monoclinic Sn₂MnTe₄ (tin manganese telluride) (space group No. 12) by MACE-MPA-0 (machine-learned potential) → lowest zone-center optical phonon frequency (negative if imaginary) 44.35 cm⁻¹